crystal & space group & system & functional & result \\
\hline
Zn4Ta2O9 & P-3c1, no. 165 & substitutional selenium on the tantalum site & the study of a defect (r²SCAN, against HSE06's band edges) & defect's formation energy in mid-gap, under the growth that favours it 1.34 eV \\
Bi2OS2 & P4/nmm, no. 129 & zinc interstitial defect & the study of a defect (r²SCAN+rVV10, against HSE06's band edges) & defect's formation energy in mid-gap, under the growth that favours it 0.68 eV; interstitial's formation energy in mid-gap, from its element -0.50 eV \\
Ca2Ge7O16 & P-4b2, no. 117 & substitutional iron on the germanium site & the study of a defect (r²SCAN, against HSE06's band edges) & defect's formation energy in mid-gap, under the growth that favours it 1.13 eV \\
Al7BN8 & Cm & interstitial Co & the study of a defect (r²SCAN, against HSE06's band edges) & defect's formation energy in mid-gap, under the growth that favours it 2.93 eV; mid-gap cost of interstitial Co from its element 2.93 eV \\